First-principles data

PBEsol with spin–orbit coupling predicts that hexagonal HfZr$_{5}$ in P6/mmm, no. 191 has a resistivity ρ$_{a}$ at T = 300 K of 38 uOhm cm and a c-axis resistivity at 300 K of 36 uOhm cm.
PBEsol with spin–orbit coupling predicts that tetragonal Zr$_{2}$IrSi$_{2}$ in P4/mbm, no. 127 has a resistivity ρ$_{a}$ at T = 300 K of 110 uOhm cm and a c-axis resistivity at 300 K of 52 uOhm cm.
DFT-r2SCAN gives orthorhombic MgAg$_{4}$Al in Amm2, no. 38 a resistivity ρ$_{a}$ at T = 300 K of 6.4 uOhm cm, a b-axis resistivity at 300 K of 5.2 uOhm cm and a c-axis resistivity at 300 K of 6.8 uOhm cm.
DFT-r2SCAN predicts that rhombohedral YPdAl$_{4}$Ge$_{2}$ in R-3m, no. 166 has a resistivity ρ$_{a}$ at T = 300 K of 15 uOhm cm and a c-axis resistivity at 300 K of 40 uOhm cm.
DFT-r2SCAN predicts that SrPdSn3 in I4mm has a resistivity ρ$_{a}$ at T = 300 K of 21 uOhm cm and a c-axis resistivity at 300 K of 34 uOhm cm.
DFT-r2SCAN predicts that tetragonal HoRh$_{2}$Ge$_{2}$ in I4/mmm, no. 139 has a resistivity ρ$_{a}$ at T = 300 K of 41 uOhm cm and a c-axis resistivity at 300 K of 17 uOhm cm.
PBEsol with spin–orbit coupling gives hexagonal tungsten monocarbide a resistivity ρ$_{a}$ at T = 300 K of 13 uOhm cm and a c-axis resistivity at 300 K of 13 uOhm cm. In experiments on it, the resistivity is 19 μΩ cm and the resistivity is 19.2 μΩ cm (WC type).
DFT-r2SCAN gives tetragonal Mg$_{2}$TiRh$_{5}$B$_{2}$ in P4/mbm, no. 127 a resistivity ρ$_{a}$ at T = 300 K of 21 uOhm cm and a c-axis resistivity at 300 K of 9.0 uOhm cm.